Computed values

| Crystal | Case | Method | Remark | Infrared (IR) absorption intensity lost per simulation cell, as for one line of the same height [km/mol] |
|---|---|---|---|---|
| alpha-cristobalite SiO2 (101) surface carrying 4.9 × 10¹⁴ single silanols/cm² | loss peak (mostly the antisymmetric N-C stretch of CH3 bonded to N) in the infrared difference spectrum (after less before, reacting groups only, field normal to the surface, 20 cm-1 line width) of the step O-Mo(NMe2)3* → O-MoH(NMe2)2* + MeN=CH2 (earlier: Mo(NMe2)4 binds at O-H and loses NMe2 as HNMe2), 1.6 nm² supercell | r2SCAN+rVV10 | not checked against measurements; the product may have lower forms | 9.4 |
| β-Si3N4(10-10) with 4.5 NH2 and 4.5 NH per nm² | loss peak (mostly the scissor of NH2 bonded to Si) in the infrared difference spectrum (after less before, reacting groups only, field normal to the surface, 20 cm-1 line width) of the step N-H* + SiMe3(NMe2) → N-SiMe3* + HNMe2, 1.3 nm² cell | r2SCAN+rVV10 | not checked against measurements; the product may have lower forms | 38 |